Computed values

| crystal | system | method | interatomic distance d_N–Zn from the defect N, averaged over 3 adjacent Zn atoms [Å] |
|---|---|---|---|
| ZnO | nitrogen incorporated on the oxygen sublattice next to tin incorporated on the zinc sublattice (NO–SnZn), charge state +1, Cs symmetry | HSE06 at r2SCAN's lattice | 1.966 |